{"formula": "amorphous HfO2 with 6.7 OH per nm², then modified (OH replaced by F: 3.3 per nm²)", "case": "recoil ejection of HfF2 from the surface, kick along the outward normal to the group HfF2 as a whole with ligands that it shared with its neighbours, which has 4 Hf-O and 1 F-Hf bonds to the surface and whose Hf lies 1.91 Å below the highest atom, 1.19 nm² cell at 0 K", "xc": "r2SCAN molecular dynamics", "remark": "not checked against measurements; may be off, as the trajectory didn't conserve energy well; a learned potential made the glass", "residual outward E_trans of escaped HfF2(OH)2 (est., E_recoil = 13.9 eV) [eV]": 0.31}